formula; symmetry; case; functional; remark; result
reaction Ru(cod)(CO)3* → Ru(cyclo[CCH2CH2CHCHCH2CH2CH])(CO)3* + H* on Ru(0001); -; cod: 1,5-cyclooctadiene; optB88-vdW//rev-vdW-DF2; "this method puts whole depositions too far uphill; a ligand is bound by another atom than usual"; energy change of the surface reaction, each species adsorbed on its own -0.15 eV
gas-phase dissociative ionization e⁻ + TiCpCl2 → TiCl2 + Cp⁺ + 2 e⁻; -; -; PBE0-D3(BJ)//ωB97X-D3(BJ); not checked against measurements; thermochemical onset at 0 K 12.25 eV
Si vacancy near the interface of HfO2/SiO2 on Si0.75Ge0.25(001) strained to Si; -; 1.7 Å into the Si0.75Ge0.25 from interface 1, the upper (001) face of Si0.75Ge0.25 against SiO2, at a site bonded to 1 Ge + 3 Si, Fermi level at the VBM of Si0.75Ge0.25, against Si; HISS; "one site in one model; a nearby site is lower; a lower state of another sort isn't counted; includes a wider rearrangement of the stack; not converged with the cell's size; an unsure charge correction; not checked against measurements"; defect formation energy E_f for q = -4 4.98 eV
CH2NH2(ads) → CHNH2(ads) + H(ads) on the Mo(110) surface; -; -; r2SCAN+rVV10//rev-vdW-DF2; not checked against measurements; energy change of the surface reaction, each species adsorbed on its own -0.40 eV
β-Si3N4(0001) with 6.0 NH2 and 6.0 NH per nm²; -; reaction N-H* + BCl3 → N-BCl2* + HCl (first ligand exchange), 1.50 nm² cell; ωB97M-V//r2SCAN+rVV10 with a CCSD(T) cluster correction; "r2SCAN+rVV10 missed its lab check on barriers; the saddle may be that of another motion"; "Ea from the adsorbed state 1.08 eV; energy of the transition state above the separated reactants -0.64 eV; reverse reaction barrier relative to the adsorbed product state 0.18 eV"
gaseous MoCl3(NMe2)⁻; -; quartet, anion of: trichloro(dimethylamido)molybdenum; ωB97X-D3(BJ); -; "maximum Hirshfeld Nα − Nβ on one Cl atom 0.13; dimethylamido ligand spin population from Hirshfeld analysis 0.09"
CHCHCHCHCHO + O → CHCHCHCCHO + OH reaction with all species adsorbed on Cu(111); -; -; harmonic transition-state theory on r2SCAN+rVV10//rev-vdW-DF2; the same calculation in rev-vdW-DF2 missed its lab check on barriers; "log10 of the forward rate constant in site⁻¹ s⁻¹ at 200 °C and unit coverages 2.1; log10 of the forward rate constant in site⁻¹ s⁻¹ at 300 °C and unit coverages 4.1; log10 of the forward rate constant in site⁻¹ s⁻¹ at 400 °C and unit coverages 5.5; log10 kb (s⁻¹ per site, unit coverages) at 300 °C 3.6"
a-Al2O3 (7.2 OH/nm²); -; reaction Mo(MeCp)(CO)2(NO) → Mo(MeCp)(CO)(NO)* + CO (Mo(MeCp)(CO)2(NO) = dicarbonyl(methylcyclopentadienyl)(nitrosyl)molybdenum), 1.11 nm² surface unit cell, gas-phase pressure of 10 Pa; transition-state theory on optB88-vdW//r2SCAN+rVV10; "r2SCAN+rVV10 missed its lab check on sticking probabilities; one patch of a glass that a learned potential made; the slab has a lower form"; "log10 of the site-normalized net reaction rate in s⁻¹ at 150 °C, with competing channels neglected -3.9; log10 of the site-normalized net reaction rate in s⁻¹ at 250 °C, with competing channels neglected -3.6; log10 of the site-normalized net reaction rate in s⁻¹ at 350 °C, with competing channels neglected -3.4; log10 of the site-normalized net reaction rate in s⁻¹ at 450 °C, with competing channels neglected -3.3"
S + W system (two neutral atoms in free space); -; lowest state found, impact parameter b = 0, vs. Ecm; scalar-relativistic PBE0; not checked against measurements; "turning-point distance for a collision energy of 1000 eV 0.580 angstrom; turning-point distance for a collision energy of 3000 eV 0.410 angstrom"
clean (2 × 1) Si(001) surface; -; "band of the Ge-Si stretch of SiH bonded to two Cl and Ge (mixed with the skeletal bend at SiH bonded to two Cl and Ge; one mode per cell) at the reacting site after the step SiH2Cl2(g) → SiHCl2* + H* (at neighbouring atoms of two dimers in one row (bare Ge and bare Ge)), 2.4 nm² surface cell"; rev-vdW-DF2; the product may have lower forms; harmonic frequency ω 339 1/cm
complexation reaction [PbCl(H2O)3]⁺ + Cl⁻ → [PbCl2(H2O)] + 2 H2O in water; -; -; r2SCAN-D4/SMD//B3LYP-D4 with no outer waters; "the same calculation in ωB97M-V/SMD missed its lab check; the method's mean absolute error on like measurements is 8.8 log units"; lg K for complex formation at 25 °C 9.2
Ni3Sn2; Pnma; r2SCAN-optimized geometry with lattice parameters b < a < c; r²SCAN; -; Sharvin conductance per unit area through the (111) plane 0.516 ×10¹⁵ S/m²
gas-phase dissociative ionization e⁻ + Ru(EtCp)Et(CO) → Ru(EtCp)(CO)⁺ + C2H5 + 2 e⁻; -; -; PBE0-D3(BJ)//ωB97X-D3(BJ); not checked against measurements; thermochemical onset at 0 K 9.19 eV
monoclinic HfO2; P21/c; Rh on Hf's site, net spin 0 μB at charge -3 and 1 μB at charge -4, in a metastable form at charge -3; HSE; "a lower electronic state was found; one charge is never the lowest (negative U); such values missed their lab check"; "relaxation energy in charge state -3, from the equilibrium geometry of charge state -4 1.39 eV; mean number of phonons emitted (Huang–Rhys factor) on relaxing in charge state -3 from the charge -4 geometry 39; effective phonon energy at charge -3, -3/-4 configuration coordinate 31 meV; relaxation energy in charge state -4, from the equilibrium geometry of charge state -3 1.50 eV; mean number of phonons emitted (Huang–Rhys factor) on relaxing in charge state -4 from the charge -3 geometry 51; effective phonon energy at charge -4, -3/-4 configuration coordinate 26 meV"
aqueous conversion of [TiO(C4H2O4)(H2O)3] (distorted octahedral, singlet, ligand bound by 2 carboxyl O) to [TiO(C4H3O4)(OH)(H2O)3] (octahedral, singlet, ligand bound by 1 carboxyl O, protonated at carboxyl O); -; "balanced by liquid water; ligand, in any protonation state: maleate"; ωB97M-V/SMD//B3LYP-D4 with no outer waters; not checked against measurements; standard free energy change ΔG° at 25 °C 14.2 kJ/mol
wurtzite GaN with Lu on 16.7% of the cation sites; -; (0001) film at +1% biaxial strain, one quasi-random Ga40Lu8N48 cell; r²SCAN; not checked against measurements; longitudinal acoustic velocity along c (open circuit) 6.57 km s⁻¹
B2 NiAl; Pm-3m; S on Ni's site; GGA-PBEsol; not checked against measurements; "V_rel 6.6 Å³; dE_f/dε for biaxial strain in the (001) plane, tension positive -50 meV/%; strain derivative of the defect formation energy under uniaxial tension along [100] -15 meV/%"
Pd6/Ta(110); -; adsorbed without reacting with the surface; GGA-PBEsol; the same calculation in r2SCAN+rVV10 missed its lab check; energy of the heaped or upright form less the flat-lying form 2.18 eV
the gas-phase dissociative ionization e⁻ + SnFI2 → SnI2 + F⁺ + 2 e⁻; -; -; PBE0-D3(BJ)//ωB97X-D3(BJ); not checked against measurements; thermochemical onset at 0 K 20.53 eV
H⁺ dissociation from C5H12NO2S⁺ (the conjugate acid of C5H11NO2S) in aqueous medium; -; ligand, in any protonation state: L-methioninate; ωB97M-V/C-PCM//B3LYP-D4 with no outer waters and a literature proton hydration energy; the same calculation in ωB97M-V/SMD missed its lab check; pKa (25 °C) 1.7
Mg-W co-doped wurtzite AlN with 37.5% Mg and 12.5% W on the cation sites; -; relaxed lattice parameters and positions (zero stress), one Al24Mg18W6N48 SQS, no configurational averaging; r2SCAN+rVV10; the same calculation in HSE06 missed its lab check; calculated bandgap energy (counting any defect levels) 0.2 eV
V_Mo–Vac_S defect complex in free-standing monolayer 2H-MoS2; -; -; HSE; "a hybrid suits the metal reservoir poorly; not checked against measurements"; formation energy when neutral (from bcc V, bcc Mo and α-S) 2.76 eV
amorphous SiO2 between Ru(0001) electrodes with 1.1 more O per nm²; -; "Si atom (bonded to 4 O at 1.61 to 1.65 Å; 2.7 Å into the amorphous SiO2 from the electrode's outer plane) in a stack"; r²SCAN; one small model of the interface; "ground-state net Bader charge on the silicon atom 3.34 e; electron gain Δn at the core-hole site (bands within ~1 eV of EF) 0.01"
amorphous mixed oxide of indium, gallium and zinc in the atomic proportions 4:2:3; -; "Zn atom (bonded to 4 O; 3.91 Å from the defect) at an O vacancy holding two H (charge +2; as one H on metal and a hydroxyl; the missing O was bonded to 2 In and 2 Ga; nearest metals Ga at 1.8 Å, Ga at 2.2 Å, In at 2.4 Å, In at 2.5 Å and Zn at 3.5 Å)"; r²SCAN; "such values missed their lab check; a learned potential made the glass"; "electric quadrupole interaction constant C_Q(⁶⁷Zn) 6.1 MHz; electric-field-gradient (EFG) asymmetry η 0.78"
polar orthorhombic (Pca21) HfO2 with Ga on 12.5% of the cation sites and Ta on 12.5% of the cation sites; -; stress-free, one quasi-random Hf24Ga4Ta4O64 cell; r2SCAN+rVV10; -; "average volume per cation 32.62 Å³; average polar anion displacement relative to the fluorite structure 0.237 angstrom"
amorphous mixed oxide of indium, gallium and zinc in the atomic proportions 3:1:2; -; "O atom (bonded to 4 In; 3.91 Å from the defect) at interstitial H (charge -1; as a hydroxyl; nearest metals In at 2.3 Å, In at 2.4 Å, In at 2.4 Å, In at 2.8 Å and In at 2.9 Å)"; r²SCAN; "not checked against measurements; a learned potential made the glass; it may ionize in a larger cell; metals trap two of the electrons, and in HSE06 such forms are almost never as stable as charge +1; without the cell's charged background, about 0.2 eV higher per unit of positive charge; with the core hole its sign may differ"; "initial-state O 1s binding energy relative to the average for oxygen in the defect-free film -0.02 eV; initial-state ΔBE(O 1s) vs. the same atom without the defect -0.05 eV"
gas-phase reaction GeH3(NiPr2) → GeH3 + NiPr2; -; -; CCSD(T)//PBE0-D3(BJ); not checked against measurements; bond strength as the dissociation enthalpy at T = 298 K 291.5 kJ/mol
the gas-phase dissociative electron attachment e⁻ + ZnH(NHtBu) → ZnH⁻ + NHtBu; -; -; B2GP-PLYP-D3(BJ)//ωB97X-D3(BJ); not checked against measurements; thermochemical onset at 0 K 2.68 eV
electron-impact ion-pair formation from gas-phase ZrCl3(O2CH) giving ZrCl2(O2CH)⁺ and Cl⁻; -; -; ωB97M-V//ωB97X-D3(BJ); not checked against measurements; thermochemical onset at 0 K 8.14 eV
amorphous oxide of In and Ga in the atomic ratio 1:5; -; O atom (bonded to 2 In and 2 Ga at 1.95 to 2.28 Å), defect-free, melt-quenched sample 1; r2SCAN with semicore states; "such values missed their lab check; a learned potential made the glass; the sign means little, as η is near 1"; nuclear quadrupole coupling constant C_Q of ¹⁷O 1.95 MHz
polar o-HfO2 (Pca21) with 12.5% Al on the cation sublattice, 3.12% compensating vacancies on the O sublattice and sequential dopant filling of neighboring cation planes normal to the a axis; -; fully relaxed Hf28Al4O62 supercell, single-domain, x_1 along the long axis and x_3 along P, with P referenced to fluorite; r2SCAN+rVV10; not checked against measurements; "33 component of the piezoelectric stress tensor e -2.08 C/m²; 31 component of the piezoelectric stress tensor e -1.99 C/m²; 32 component of the piezoelectric stress tensor e -1.49 C/m²; 15 component of the piezoelectric stress tensor e -0.26 C/m²; 24 component of the piezoelectric stress tensor e 0.58 C/m²"
gas-phase dissociative attachment (e + Sn(SH)3 → SH + Sn(SH)2⁻); -; -; B2GP-PLYP-D3(BJ)//ωB97X-D3(BJ); not checked against measurements; thermochemical onset at 0 K 0.08 eV